Calculated properties

amorphous In-Ga oxide (In:Ga = 1:1), O atom (bonded to 2 In and 1 Ga; 3.18 Å from the defect) at interstitial H (charge -1; as H on metal; nearest metals In at 1.7 Å, Ga at 2.7 Å, In at 2.8 Å, Ga at 2.8 Å and Ga at 3.4 Å) / r²SCAN (remark: not checked against measurements; a learned potential made the glass; usually not the lowest form at this charge; without the cell's charged background, about 0.2 eV higher per unit of positive charge; with the core hole its sign may differ) / initial-state O 1s core-level shift (CLS) from the mean O binding energy in the defect-free film: 0.27 eV / initial-state O 1s core-level shift (CLS) from the same atom's binding energy in the pristine structure: -0.26 eV
clean Si(001)-(2×1) surface, band of the bend of SiH bonded to two Si and Sn (the higher in wavenumber of 2 such; one mode per cell) at the reacting site after the step SiH4(g) → SiH3* + H* (at the two atoms of one dimer (bare Si and bare Sn)), 2.4 nm² cell / r2SCAN+rVV10 (remark: not checked against measurements; the product may have lower forms) / surface-normal component of the infrared intensity per cell: 0.0 km/mol
NbB2 (P6/mmm), Cl_i, under 1 bar each of HCl and H2, if no compound forms / RPBE on rescaled r2SCAN geometries (remark: not checked against measurements; the real crystal is probably full of vacancies, unlike this ideal one; the small cell strains the interstitial, raising its energy) / log10 of the equilibrium concentration of dissolved Cl in atoms per host atom at 100 °C: -170.3 / log10 of the equilibrium concentration of dissolved Cl in atoms per host atom at 400 °C: -96.9 / log10 of the equilibrium concentration of dissolved Cl in atoms per host atom at 800 °C: -62.7
gaseous NbCl5(NHMe2), name: pentachloro(dimethylamine)niobium / r2SCAN-D4//ωB97X-D3(BJ) (remark: not checked against measurements) / VIE: 9.82 eV / adiabatic ionization energy (cation is a weakly bound complex of fragments): 8.53 eV / vertical electron affinity (VEA): 2.23 eV / electron affinity (adiabatic): 2.66 eV / anion vertical electron detachment energy (VEDE): 2.77 eV
GaN, W_i, charge +2, spin 1, about Cs symmetry, nucleus: Ga with 4 N at 1.92 to 1.97 Å, 3.29 Å from the atom with the most spin, mean of 2 alike / PBEsol on HSE06 geometries / spin density integrated over the atom's Voronoi cell: 0.015 electrons
MoN (Pnma), O trapped at a vacancy of N, O next to 6 Mo and 3 N / r²SCAN / ħω_min of the three O normal modes (frozen host): 39 meV / O LVM energy (middle of 3 modes, fixed host): 52 meV / vibrational quantum hν of O in a rigid host (stiffest of three modes): 54 meV
aqueous reaction of H2O2 with GeH2(GeH3)-GeH3 (a model cluster for germanium) that oxidizes the Ge–Ge bond, no further explicit waters, etchant at 1 mol/L, one-step oxidation / ωB97M-V/SMD//B3LYP-D4 (remark: this method missed its lab check; a closed shell was kept, though an open one is lower; probably too high, as this functional overestimates saddles with a long O-O bond) / electronic energy of the transition state relative to the separated reactants (2 Ge-O bonds form, Ge-Ge breaks, O-O breaks and H transfer): 153.7 kJ/mol
near-interfacial V_O in an amorphous ZrO2/SiO2 bilayer, both layers amorphous, 5.7 Å into the amorphous ZrO2 from interface 2, at a site bonded to 3 Zr, Fermi level at the VBM of amorphous ZrO2, against O2 molecules / r²SCAN (remark: one site in one model; a lower structure may be missing; not checked against measurements) / E_f (q = +2): 0.83 eV
zinc-blende BAs, Na_B, charge -2, Na relaxed off the site, like an interstitial beside a vacancy / HSE06 (partly with r2SCAN force constants) + T-matrix (remark: not checked against measurements; from a small supercell, whose images affect the defect strongly; rough, as a distortion around the defect is nearly unstable) / lowest resonant phonon-scattering frequency, sharp or broad, from the scattering phase shifts: 2.2 THz
amorphous HfO2 with 6.7 OH per nm², band of the Hf-O stretch of O bonded to Hf and Mo (mixed with the Mo-O stretch of OH bonded to Hf and Mo; Hf-O stretch of OH bonded to Hf and Mo; the higher in wavenumber of 2 such; one mode per cell) at the reacting site after the step O-H* + MoO2Cl2 → O-MoO2Cl* + HCl, 1.2 nm² cell / r2SCAN+rVV10 (remark: such values missed their lab check in r2SCAN+rVV10; one small patch, and a learned potential made the glass; the product may have lower forms) / harmonic frequency ω: 559 cm-1 / harmonic frequency with H replaced by D: 533 cm-1
surface reaction CpHf(N(CH3)2)2(ads) → Hf(N(CH3)2)2(ads) + Cp(ads) on Hf/N-terminated HfN(100) / RPBE//rev-vdW-DF2 (remark: this method puts whole depositions too far uphill) / reaction energy for separately adsorbed reactants and products: 0.19 eV
gaseous ZnH(vinyl), name: hydrido(vinyl)zinc / binary-encounter-Bethe (BEB) theory on Hartree-Fock orbitals with an ωB97M-V threshold (remark: this method missed its lab check) / peak electron-impact total ionization cross section (TICS): 8.06 Å²
monoclinic ZrO2, Se_O, on the O site with 3 Zr neighbours at a mean 2.09 Å, net spin 1 μB at charge +1 and 0 μB at charge 0 / HSE (remark: it has rearranged away from the named sites; one charge is never the lowest (negative U)) / (+/0) CTL above the VBM: 2.01 eV / (+/0) CTL below the CBM: 3.28 eV
MgO (Fm-3m), Hf on Mg's site, charge +1, spin 1/2, about D4h symmetry, nucleus: Mg with 6 O at 2.08 to 2.14 Å, 3.02 Å from the atom with the most spin, mean of 4 alike / HSE (remark: the isotropic part lacks core polarization) / isotropic hyperfine constant a(²⁵Mg): 0.71 MHz / anisotropic ²⁵Mg hyperfine coupling constant b (A∥ = a + 2b): -0.19 MHz
H2PO4⁻ pathway for Si–O cleavage of the SiO_xN_y model cluster Si(NH2)2(OH)-OSiH3 in water, 3 further explicit waters, etchant at 1 mol/L, associative path / ωB97M-V/SMD//B3LYP-D4 (remark: this method missed its lab check) / free energy of the pre-reaction complex with respect to the isolated reactants at 25 °C: 12.7 kJ mol⁻¹ / Gibbs free energy of the first transition state (Si-O bond formation and H transfer) relative to the separated reactants at 25 °C: 35.0 kJ mol⁻¹ / free energy of the adduct intermediate relative to the isolated reactants at 25 °C: -25.3 kJ mol⁻¹ / ΔG(TS2, Si–O cleavage + H transfer) vs. separated reactants at 25 °C: 34.4 kJ mol⁻¹ / G(product complex) − G(separated reactants) at 25 °C: 17.6 kJ mol⁻¹
amorphous mixed oxide of indium, gallium and zinc in the atomic proportions 1:1:2, In atom (with a share of the trapped electrons; neighbours O at 2.23, 2.23 and 2.33 Å; nearest metal Zn at 2.84 Å; 2.91 Å from the defect) at interstitial H (charge -1; as a hydroxyl; nearest metals Ga at 2.3 Å, Ga at 2.4 Å, In at 2.8 Å, In at 2.8 Å and Zn at 2.9 Å) / HSE06 ΔSCF on r2SCAN geometries (remark: not checked against measurements; a learned potential made the glass; it may ionize in a larger cell; metals trap two of the electrons, and in HSE06 such forms are almost never as stable as charge +1; includes a lasting rearrangement of the glass; without the cell's charged background, about 0.2 eV higher per unit of positive charge) / ΔEB(In 3d) with respect to the pristine-film In average: -0.34 eV
GaAs, S_As–N_As center, charge 0, spin 1/2, about Cs symmetry, nucleus: Ga with 1 N at 2.08 Å, 2 As at 2.55 Å and 1 S at 2.72 Å, with the most spin / PBEsol on HSE06 geometries (remark: this charge is never the stable one; probably depends on the cell's size) / spin density integrated over the atom's Voronoi cell: 0.156 electrons
the reaction Ru(C6H6)(chd)* → Ru(cyclo[CCHCHCHCHCH])(chd)* + H* on Ru(10-15) precovered with 1.2 chd per nm², 1.69 nm² cell, chd: 1,3-cyclohexadiene / harmonic transition-state theory on RPBE//rev-vdW-DF2 (remark: may be too fast, as any rise to the separated fragments isn't counted) / common logarithm of the reaction probability per surface collision from the gas phase at 300 °C, layer blocking not included: -11.1
the gas-phase protolysis AlH(CH3)2 + CH3CH2OH → AlH(CH3CH2O)(CH3) + CH4 / PBE0-D3(BJ)//ωB97X-D3(BJ) / molar reaction enthalpy ΔrH at T = 298 K: -139.9 kJ mol⁻¹
P63mc phase of AlN incorporating 1.3×10²¹ Pb atoms per cm³ in place of 2.78% of its Al atoms, periodic array of neutral dopants, at the undoped r2SCAN lattice, no spin-orbit coupling / HSE06 on r2SCAN geometries (remark: not checked against measurements; one dopant per cell can't show mixed charge states) / host-band free-carrier count per dopant: 0.00
Q³ α-cristobalite SiO2(101) surface (4.9 SiOH nm⁻²), band of the O-H stretch of OH bonded to Zr (the 2nd highest in wavenumber of 3 such; one mode per cell) at the reacting site before the step Zr-O-H* + Hf(NMe2)4 → Zr-O-Hf(NMe2)3* + HNMe2 (earlier: ZrCl4 binds at O-H and loses Cl as HCl, then H2O replaces the grafted group's Cl with OH, releasing HCl (three times)), 1.6 nm² cell / GGA-PBEsol / mean length of the bonds involved in the stretch: 0.970 Å
B_Si–H complex near the interface of HfO2/SiO2 on Si0.75Ge0.25(001) strained to Si, 0.0 Å into the Si0.75Ge0.25 from interface 1, the upper (001) face of Si0.75Ge0.25 against SiO2 / HSE (remark: one site in one model; shallow levels aren't counted) / stable charge state q for EF anywhere in the Si0.75Ge0.25 band gap: 0.00 e
formation of N(CH3)2* and NH2* from (CH3)2NNH2* on molybdenum (110) precovered with C6H6 at an areal density of 1.7 × 10¹⁴ cm⁻², 1.75 nm² cell / harmonic transition-state theory on rev-vdW-DF2 (remark: this method missed its lab check on clean surfaces' barriers; any barrier to entering the layer is left out; may be too fast, as any rise to the separated fragments isn't counted) / common logarithm of the reaction probability per surface collision from the gas phase at 300 °C, layer blocking not included: 0.0
bare α-Al2O3(0001), C atom (bonded to 3 H and C) of intact adsorbed HNEtMe, coverage 0.73 per nm² / HSE06 ΔSCF on r2SCAN+rVV10 geometries (remark: not checked against measurements) / core-level C 1s binding-energy shift (relative to C bonded to 3 H and C in gaseous HNEtMe): -0.25 eV
InP (F-43m), In vacancy at the P core of the 30° Shockley partial, Burgers vector 1/6⟨112⟩, line along ⟨110⟩, glide plane (111), core structure: glide set, with its core atoms paired along the line, one defect per 16.7 Å of line / r²SCAN (remark: a neighbour fills the vacancy at the core or in the bulk) / distance r from the core center, most stable site, charge state +1: 0.6 Å
reaction Rh(CH2CHCH2)(CO)2* → Rh(CH2CHCH)(CO)2* + H* on Si-terminated MnP-type RhSi(011) (axes b < a < c) precovered with 3.8 CH2CHCH2 per nm², 1.58 nm² cell / optB88-vdW//rev-vdW-DF2 (remark: the same calculation in rev-vdW-DF2 missed its lab check on clean surfaces' barriers; the layer has a lower arrangement that the search missed; the barrier may be far too high, as the path may not begin at the reactant's lowest pose; the barrier may be too low, as DFT didn't follow the whole path; any barrier to entering the layer is left out) / energy of the activated complex relative to the reactant in the gas phase: -0.30 eV
MgZn7Se8 (F-43m), Ga on Mg's site, an ordered alloy / r2SCAN with HSE06 band edges (remark: this method missed its lab check) / highest stable charge state: 1 e / lowest stable charge state: 0.00 e
amorphous In-Ga-Zn oxide (In:Ga:Zn = 2:1:3), Zn atom (neighbours O at 1.93, 1.93, 1.95 and 2.07 Å; nearest metal Zn at 2.71 Å; 2.78 Å from the defect) at interstitial H (charge +1; as a hydroxyl; nearest metals In at 2.7 Å, In at 2.8 Å, Zn at 2.8 Å, Zn at 2.8 Å and Ga at 3.1 Å) / r²SCAN (remark: such values missed their lab check; a learned potential made the glass; includes a lasting rearrangement of the glass; the sign means little, as η is near 1) / nuclear quadrupole coupling constant C_Q of ⁶⁷Zn: -10.9 MHz / EFG asymmetry parameter η: 0.89
ZrSi2 (Cmcm), O_i, most stable site, O next to 1 Si and 1 Zr, O taken from O2 gas / r²SCAN (remark: not checked against measurements) / solution energy E_sol excluding zero-point energy: -1.46 eV / ZPE-corrected solution energy: -1.42 eV
near-interface V_O in a HfO2/SiO2/Si(110) heterostructure, 0.5 Å into the amorphous SiO2 from interface 1, the upper (110) face of Si against SiO2, total charge +1, reaction: among the atoms of Si-H-Si, a step that breaks Si-H and forms Si-Si and O-H / HSE (remark: one path at one site in one model; a more direct path may be much lower; more than one step, with one saddle converged; not checked against measurements) / forward activation energy: 1.54 eV
thermal ALD of TiN on N/Ti-terminated TiN(100) from Ti(N(CH3)2)3Cp, then (CH3)3CNH2, doses: 10 Pa for 2 s then 100 Pa for 10 s, with 5 s purges / a mean-field microkinetic model on optB88-vdW//rev-vdW-DF2 (worse than guessing on published processes) (remark: this model missed its lab check; the model lacks some of a nitride's states, so a lack of growth may be false; growth from the precursor alone may be false; the model has no sink for the precursor's carbon, so any that stays limits growth; no growth of TiN; that may be false, as this functional puts deposition too far uphill) / net growth per cycle of nitrogen at a deposition temperature of 100 °C: 0.00 atoms/nm² / net growth per cycle of titanium at a deposition temperature of 100 °C: 0.00 atoms/nm²
low-density amorphous InGaZnO4 (4.75 g/cm³), In atom (neighbours O at 2.11, 2.13, 2.20, 2.24, 2.25 and 2.38 Å; nearest metal Ga at 3.04 Å; 3.68 Å from the defect) at interstitial H (charge 0; as a hydroxyl; nearest metals Ga at 2.4 Å, Zn at 2.6 Å, In at 2.7 Å, Ga at 3.2 Å and Zn at 3.2 Å) / r²SCAN (remark: not checked against measurements; a learned potential made the glass; it may ionize in a larger cell; this method's Ga and In couplings were 30 to 70% too small in two measured radicals; the isotropic part lacks core polarization) / isotropic ¹¹⁵In HFCC: 237 MHz / principal ¹¹⁵In hyperfine coupling constant of least magnitude: 236 MHz / ¹¹⁵In HFCC (intermediate-magnitude principal component): 237 MHz / ¹¹⁵In hyperfine interaction along the principal axis of strongest coupling: 239 MHz